DFT results

zincite (ZnO), Rh replacing Zn (Rh_Zn), charge +2, spin 1/2, about Cs symmetry, nucleus: Zn with 4 O at 1.92 to 2.09 Å, 3.0 Å from the atom with the most spin, mean of 2 alike | PBEsol on HSE06 geometries | quadrupole coupling eQVzz/h of ⁶⁷Zn: 30.4 MHz | net spin on the atom (in its Voronoi cell): 0.000 electrons
zinc-blende SiGe (F-43m), Zn replacing Si (Zn_Si), an ordered alloy, charge 0, spin 1, about C3v symmetry, nucleus: Zn with 4 Ge at 2.37 to 2.46 Å, part of the defect, 2.46 Å from the atom with the most spin | PBEsol on HSE06 geometries (remark: probably depends on the cell's size; rough, as it's sensitive to the k-mesh) | quadrupole coupling eQVzz/h of ⁶⁷Zn: -15.1 MHz